r²SCAN run on Ta diffusion along the Σ7 (21-30)[0001] symmetric tilt grain boundary in hcp Ru (remark: this method missed its lab check; may depend on the cell's width) finished: Em of the Ta–vacancy complex on Ru sites, ∥ [0001] = 2.28 eV, Em of the Ta interstitial/interstitialcy along [0001] = 2.30 eV, Em of the Ta interstitial/interstitialcy along [45̄10] = 4.13 eV